Calculated properties

* Y3SbO3 (#12), at 300 K: r2SCAN meta-GGA phononic part of the thermal conductivity 2.3 W/mK, lattice thermal conductivity κ_l in the absence of isotopic disorder 2.4 W/mK, lattice contribution to the thermal conductivity with 100 nm grains 1.8 W/mK, lattice heat diffusivity 1.2 mm²/s, isochoric heat capacity per unit volume 1.93 MJ/(m³ K), mode-heat-capacity-weighted average anharmonic linewidth as a percentage of frequency 4.2
* PbYCuS3 (Pnma), at 300 K: r2SCAN meta-GGA lattice thermal conductivity (κ_l) along [100] 0.72 W/mK, κ_ph ∥ b 1.0 W/mK, c-axis phonon thermal conductivity k_ph 0.36 W/mK
* orthorhombic MnCoSi, at 600 K: r2SCAN meta-GGA (remark: metallic, and in good metals electrons carry most of the heat; by PBEsol, their part is 13 W/(m K) at 300 K; the lattice part leaves out scattering by electrons, so may be too high) phononic part of the thermal conductivity 6.2 W/mK, lattice thermal conductivity κ_l in the absence of isotopic disorder 6.2 W/mK, lattice contribution to the thermal conductivity with 100 nm grains 4.8 W/mK, lattice heat diffusivity 1.9 mm²/s, isochoric heat capacity per unit volume 3.32 MJ/(m³ K), mode-heat-capacity-weighted average anharmonic linewidth as a percentage of frequency 1.8
* CuSeO4 (#62), at 300 K: r2SCAN meta-GGA lattice thermal conductivity (κ_l) along [100] 2.9 W/mK, κ_ph ∥ b 2.6 W/mK, c-axis phonon thermal conductivity k_ph 2.2 W/mK
* Ba5Au2O8 (#139), at 300 K: r2SCAN meta-GGA lattice thermal conductivity (κ_l) along [100] 2.2 W/mK, κ_ph ∥ b 2.2 W/mK, c-axis phonon thermal conductivity k_ph 2.7 W/mK
* type-II clathrate Ge (#227), at 600 K: r2SCAN meta-GGA phononic part of the thermal conductivity 12 W/mK, lattice thermal conductivity κ_l in the absence of isotopic disorder 13 W/mK, lattice contribution to the thermal conductivity with 100 nm grains 3.4 W/mK, lattice heat diffusivity 7.4 mm²/s, isochoric heat capacity per unit volume 1.56 MJ/(m³ K), mode-heat-capacity-weighted average anharmonic linewidth as a percentage of frequency 0.93
* Cu2AlBS4 (#82), at 300 K: r2SCAN meta-GGA phononic part of the thermal conductivity 7.1 W/mK, lattice thermal conductivity κ_l in the absence of isotopic disorder 7.2 W/mK, lattice contribution to the thermal conductivity with 100 nm grains 2.8 W/mK, lattice heat diffusivity 3.4 mm²/s, isochoric heat capacity per unit volume 2.11 MJ/(m³ K), mode-heat-capacity-weighted average anharmonic linewidth as a percentage of frequency 2.0
* Cu3TaTeSe3 (#160), at 600 K: r2SCAN meta-GGA phononic part of the thermal conductivity 2.1 W/mK, lattice thermal conductivity κ_l in the absence of isotopic disorder 2.1 W/mK, lattice contribution to the thermal conductivity with 100 nm grains 1.4 W/mK, lattice heat diffusivity 1.2 mm²/s, isochoric heat capacity per unit volume 1.73 MJ/(m³ K), mode-heat-capacity-weighted average anharmonic linewidth as a percentage of frequency 4.5
* La3LuBeS7 (#173), at 600 K: r2SCAN meta-GGA phononic part of the thermal conductivity 1.0 W/mK, lattice thermal conductivity κ_l in the absence of isotopic disorder 1.0 W/mK, lattice contribution to the thermal conductivity with 100 nm grains 0.86 W/mK, lattice heat diffusivity 0.61 mm²/s, isochoric heat capacity per unit volume 1.70 MJ/(m³ K), mode-heat-capacity-weighted average anharmonic linewidth as a percentage of frequency 4.8
* Al2CO (#33), at 600 K: r2SCAN meta-GGA lattice thermal conductivity (κ_l) along [100] 12 W/mK, κ_ph ∥ b 15 W/mK, c-axis phonon thermal conductivity k_ph 16 W/mK
* Al3AsSe3 (#8), at 600 K: r2SCAN+rVV10 lattice thermal conductivity (κ_l) along [100] 4.1 W/mK, κ_ph ∥ b 7.3 W/mK, c-axis phonon thermal conductivity k_ph 3.8 W/mK
* Dy2OS2 (#14), at 600 K: r2SCAN meta-GGA phononic part of the thermal conductivity 2.0 W/mK, lattice thermal conductivity κ_l in the absence of isotopic disorder 2.0 W/mK, lattice contribution to the thermal conductivity with 100 nm grains 1.6 W/mK, lattice heat diffusivity 0.94 mm²/s, isochoric heat capacity per unit volume 2.09 MJ/(m³ K), mode-heat-capacity-weighted average anharmonic linewidth as a percentage of frequency 3.4
* CrAsS3 (#62), at 300 K: r2SCAN+rVV10 phononic part of the thermal conductivity 6.5 W/mK, lattice thermal conductivity κ_l in the absence of isotopic disorder 6.5 W/mK, lattice contribution to the thermal conductivity with 100 nm grains 4.7 W/mK, lattice heat diffusivity 3.4 mm²/s, isochoric heat capacity per unit volume 1.90 MJ/(m³ K), mode-heat-capacity-weighted average anharmonic linewidth as a percentage of frequency 1.2
* Cs3Ac3ThSe8 (#166), at 600 K: r2SCAN+rVV10 phononic part of the thermal conductivity 0.65 W/mK, lattice thermal conductivity κ_l in the absence of isotopic disorder 0.65 W/mK, lattice contribution to the thermal conductivity with 100 nm grains 0.55 W/mK, lattice heat diffusivity 0.63 mm²/s, isochoric heat capacity per unit volume 1.03 MJ/(m³ K), mode-heat-capacity-weighted average anharmonic linewidth as a percentage of frequency 4.3
* Na2Er2O(BO3)2 (#14), at 300 K: r2SCAN meta-GGA lattice thermal conductivity (κ_l) along [100] 1.2 W/mK, κ_ph ∥ b 1.8 W/mK, c-axis phonon thermal conductivity k_ph 1.7 W/mK
* TaO2 (Pbca), at 300 K: r2SCAN meta-GGA phononic part of the thermal conductivity 10 W/mK, lattice thermal conductivity κ_l in the absence of isotopic disorder 10 W/mK, lattice contribution to the thermal conductivity with 100 nm grains 6.5 W/mK, lattice heat diffusivity 3.8 mm²/s, isochoric heat capacity per unit volume 2.73 MJ/(m³ K), mode-heat-capacity-weighted average anharmonic linewidth as a percentage of frequency 1.4
* BiMnIrO6 (#102), at 600 K: r2SCAN+U (remark: metallic, and in good metals electrons carry most of the heat; the lattice part leaves out scattering by electrons, so may be too high) lattice thermal conductivity (κ_l) along [100] 2.1 W/mK, κ_ph ∥ b 2.1 W/mK, c-axis phonon thermal conductivity k_ph 1.8 W/mK
* tetragonal Ta (#136), at 600 K: r2SCAN meta-GGA (remark: metallic, and in good metals electrons carry most of the heat; by r2SCAN, their part is 3.7 W/(m K) at 300 K; the lattice part leaves out scattering by electrons, so may be too high) lattice thermal conductivity (κ_l) along [100] 3.4 W/mK, κ_ph ∥ b 3.4 W/mK, c-axis phonon thermal conductivity k_ph 6.0 W/mK
* Mg5ZnO6 (#12), at 600 K: r2SCAN meta-GGA phononic part of the thermal conductivity 8.7 W/mK, lattice thermal conductivity κ_l in the absence of isotopic disorder 8.9 W/mK, lattice contribution to the thermal conductivity with 100 nm grains 6.2 W/mK, lattice heat diffusivity 2.1 mm²/s, isochoric heat capacity per unit volume 4.11 MJ/(m³ K), mode-heat-capacity-weighted average anharmonic linewidth as a percentage of frequency 3.1
* Ba2P7Cl (#11), at 300 K: r2SCAN+rVV10 lattice thermal conductivity (κ_l) along [100] 0.51 W/mK, κ_ph ∥ b 0.45 W/mK, c-axis phonon thermal conductivity k_ph 0.57 W/mK
* KPrSiSe4 (#4), at 600 K: r2SCAN+rVV10 phononic part of the thermal conductivity 0.43 W/mK, lattice thermal conductivity κ_l in the absence of isotopic disorder 0.43 W/mK, lattice contribution to the thermal conductivity with 100 nm grains 0.40 W/mK, lattice heat diffusivity 0.30 mm²/s, isochoric heat capacity per unit volume 1.43 MJ/(m³ K), mode-heat-capacity-weighted average anharmonic linewidth as a percentage of frequency 6.9
* C40 TiSi2 (#180), at 600 K: r2SCAN meta-GGA (remark: metallic, and in good metals electrons carry most of the heat; by r2SCAN, their part is 54 W/(m K) at 300 K; the lattice part leaves out scattering by electrons, so may be too high) lattice thermal conductivity (κ_l) along [100] 9.2 W/mK, κ_ph ∥ b 9.2 W/mK, c-axis phonon thermal conductivity k_ph 11 W/mK
* Sc5Si3 (#193), at 600 K: r2SCAN meta-GGA (remark: metallic, and in good metals electrons carry most of the heat; by r2SCAN, their part is 7.9 W/(m K) at 300 K; the lattice part leaves out scattering by electrons, so may be too high) phononic part of the thermal conductivity 3.2 W/mK, lattice thermal conductivity κ_l in the absence of isotopic disorder 3.2 W/mK, lattice contribution to the thermal conductivity with 100 nm grains 2.6 W/mK, lattice heat diffusivity 1.6 mm²/s, isochoric heat capacity per unit volume 2.05 MJ/(m³ K), mode-heat-capacity-weighted average anharmonic linewidth as a percentage of frequency 2.9
* Na3LiWO5 (#2), at 300 K: r2SCAN meta-GGA lattice thermal conductivity (κ_l) along [100] 2.8 W/mK, κ_ph ∥ b 2.6 W/mK, c-axis phonon thermal conductivity k_ph 2.1 W/mK
* KNdGeS4 (#4), at 300 K: r2SCAN+rVV10 lattice thermal conductivity (κ_l) along [100] 1.3 W/mK, κ_ph ∥ b 1.1 W/mK, c-axis phonon thermal conductivity k_ph 0.62 W/mK
* MgGaAlO4 (#91), at 600 K: r2SCAN meta-GGA phononic part of the thermal conductivity 17 W/mK, lattice thermal conductivity κ_l in the absence of isotopic disorder 17 W/mK, lattice contribution to the thermal conductivity with 100 nm grains 10 W/mK, lattice heat diffusivity 4.3 mm²/s, isochoric heat capacity per unit volume 3.87 MJ/(m³ K), mode-heat-capacity-weighted average anharmonic linewidth as a percentage of frequency 1.6
* LaBiO2Se (#11), at 300 K: r2SCAN meta-GGA lattice thermal conductivity (κ_l) along [100] 1.5 W/mK, κ_ph ∥ b 4.2 W/mK, c-axis phonon thermal conductivity k_ph 3.2 W/mK
* EuBi2O4Cl (#123), at 300 K: r2SCAN meta-GGA lattice thermal conductivity (κ_l) along [100] 10 W/mK, κ_ph ∥ b 10 W/mK, c-axis phonon thermal conductivity k_ph 1.3 W/mK
* InGeS3 (#12), at 600 K: r2SCAN+rVV10 κ_ph ∥ b 2.7 W/mK
* YScO3 (#62), at 300 K: r2SCAN meta-GGA lattice thermal conductivity (κ_l) along [100] 3.8 W/mK, κ_ph ∥ b 3.6 W/mK, c-axis phonon thermal conductivity k_ph 3.6 W/mK [measured: YScO3 (cubic sesquioxide, Ia-3): thermal conductivity 4.1 W/(m K) (single crystal, undoped)]
* Mg2NiO3 (C2/m), at 300 K: r2SCAN+U phononic part of the thermal conductivity 24 W/mK, lattice thermal conductivity κ_l in the absence of isotopic disorder 25 W/mK, lattice contribution to the thermal conductivity with 100 nm grains 13 W/mK, lattice heat diffusivity 7.1 mm²/s, isochoric heat capacity per unit volume 3.41 MJ/(m³ K), mode-heat-capacity-weighted average anharmonic linewidth as a percentage of frequency 0.96
* GaRhO3 (#148), at 600 K: r2SCAN meta-GGA phononic part of the thermal conductivity 8.5 W/mK, lattice thermal conductivity κ_l in the absence of isotopic disorder 8.5 W/mK, lattice contribution to the thermal conductivity with 100 nm grains 5.8 W/mK, lattice heat diffusivity 2.3 mm²/s, isochoric heat capacity per unit volume 3.73 MJ/(m³ K), mode-heat-capacity-weighted average anharmonic linewidth as a percentage of frequency 2.8